{"formula": "B2 NiMn", "sg": "No. 221", "xc": "PBEsol", "net magnetic moment [μB per atom]": 2.14}
{"formula": "MoGaOCl4", "sg": "C2", "xc": "LDA", "net magnetic moment [μB per atom]": 0.14}
{"formula": "Fe₂NiPd", "sg": "No. 65", "case": "using the Fe₂PtPd cell parameters", "xc": "r2SCAN", "net magnetic moment [μB per atom]": 1.84}
{"formula": "L10 MnPd", "sg": "No. 123", "case": "ε = +3% along [001], all other strain components zero", "xc": "v2-sregTM", "net magnetic moment [μB per atom]": 0.00}
{"formula": "MnAlTe", "sg": "No. 216", "xc": "HSE06", "remark": "not the ground state", "net magnetic moment [μB per atom]": 1.44}
{"formula": "LiCoBr₄", "sg": "No. 82", "xc": "r2SCAN", "net magnetic moment [μB per atom]": 0.00}
{"formula": "Ti3Cu4", "sg": "I4/mmm", "case": "+1% biaxial strain in the (001) plane", "xc": "r2SCAN", "net magnetic moment [μB per atom]": 0.06}
{"formula": "2H-VSe₂", "sg": "No. 194", "xc": "MS0", "net magnetic moment [μB per atom]": 0.33}
{"formula": "Rh₃CuNi₄", "sg": "No. 123", "xc": "BLYP", "net magnetic moment [μB per atom]": 0.22}
{"formula": "Zr3NiIn2", "sg": "P-3m1", "xc": "LDA", "net magnetic moment [μB per atom]": 0.00}
{"formula": "EuCa₂Zn₂", "sg": "No. 65", "xc": "PBEsol", "net magnetic moment [μB per atom]": 1.51}
{"formula": "Rh₃Co", "sg": "No. 221", "xc": "r2SCAN", "net magnetic moment [μB per atom]": 0.96}
{"formula": "CoBi2O6", "sg": "P-31m", "case": "+2.4% uniaxial strain along [0001]", "xc": "HSE06", "net magnetic moment [μB per atom]": 0.33}
{"formula": "MgCrTeO₆", "sg": "No. 149", "xc": "HSEsol", "net magnetic moment [μB per atom]": 0.22}
{"formula": "Co₂PdAl₃", "sg": "No. 164", "xc": "PBEsol", "net magnetic moment [μB per atom]": 0.18}
{"formula": "MnIrCo₄", "sg": "No. 216", "xc": "r2SCAN", "net magnetic moment [μB per atom]": 2.00}
{"formula": "Li2MnSnSe4", "sg": "I-4", "case": "+3% biaxial strain in the (001) plane, other dimensions held", "xc": "PBEsol+U+SOC", "net magnetic moment [μB per atom]": 0.00}
{"formula": "PbRuTeO₆", "sg": "No. 149", "case": "(0001) in-plane biaxial strain of +2%", "xc": "LAK", "net magnetic moment [μB per atom]": 0.22}
{"formula": "MnSiO3", "sg": "Pmma", "case": "on the lattice of CuSiO3", "xc": "LDA", "net magnetic moment [μB per atom]": 1.00}
{"formula": "VWS₃Se", "sg": "No. 156", "case": "using the TaWS₃Se cell parameters", "xc": "LDA", "net magnetic moment [μB per atom]": 0.09}
{"formula": "Ag₂CoSn", "sg": "No. 194", "case": "using the Mg₂CoSn cell parameters", "xc": "HSE06", "remark": "doubtful: the run may have ended in a false, metastable or unconverged electronic or spin state", "net magnetic moment [μB per atom]": 0.46}
{"formula": "V₆WO₁₂", "sg": "No. 148", "case": "using the In₆WO₁₂ cell parameters", "xc": "HSEsol", "net magnetic moment [μB per atom]": 0.63}
{"formula": "TiAg2", "sg": "Cmcm", "xc": "AM05", "remark": "not the ground state", "net magnetic moment [μB per atom]": 0.19}
{"formula": "tetrataenite (NiFe)", "case": "ε = +3% along [100], all other strain components zero", "xc": "r2SCAN", "net magnetic moment [μB per atom]": 1.80, "experiment": "unstrained Fe0.5Ni0.5 (alloy, Fm-3m): saturation moment per atom 1.56 μB (single crystal, 300 K, disordered, volume magnetization)"}